Simulation summary

1. Sn2OFBr (#67), (110) surface, t_film = 5.1 Å: r²SCAN ionization energy 5.47 eV
2. ScNbPt2Sn2 (#31), (100) surface, t_film = 8.8 Å: PBEsol ionization energy 4.22 eV
3. ordered CdS0.5Se0.5 (#59), (001) surface, t_film = 7.8 Å: MS-PBEl ionization energy 4.97 eV
4. TlCoBiCl6 (#149), (11-20) surface, t_film = 13.4 Å: HSE06 ionization energy 7.48 eV
5. PbCdSn2Te4 (#12), (010) surface, t_film = 8.8 Å: PBEsol ionization energy 4.45 eV
6. TiP2O6F2 (P-3), sheet, 2 layers: rVV10 ionization energy 8.57 eV
7. AsS2, neutral missing S atom (v_S) (next to 2 As) in a sheet, 30-site supercell: PBEsol (remark: doubtful) ionization energy 5.47 eV
8. SrAu2SnS4 (#23), (100) surface, t_film = 6.5 Å: r²SCAN ionization energy 6.04 eV
9. ordered SnS0.4Se1.6 (#12), 2D sheet, number of layers: 2: BEEF-vdW ionization energy 6.33 eV
10. KGaH2 (#63), (001) surface, t_film = 4.5 Å: r2SCAN+D3(BJ)-ATM+SOC ionization energy 3.32 eV
11. ordered Mg0.2Hg0.8Se0.2Te0.8 (#44), (100) surface, t_film = 9.1 Å: MGGAC ionization energy 5.60 eV
12. CdSiN2 (#33), (010) surface, t_film = 16.7 Å: LDA ionization energy 5.92 eV
13. BaSnNb2O8 (#12), (100) surface, t_film = 4.5 Å: vdW-DF3-opt2 ionization energy 6.15 eV
14. ordered BiSbS1.5Te1.5 (#10), 2D sheet, number of layers: 2: TASK ionization energy 5.02 eV
15. IrIn2BiO8 (#65), (010) surface, t_film = 10.4 Å: r2SCAN+rVV10 (remark: not the ground state) ionization energy 6.48 eV
16. BaZnO2 (#62), (100) surface, t_film = 9.0 Å: PBEsol ionization energy 3.16 eV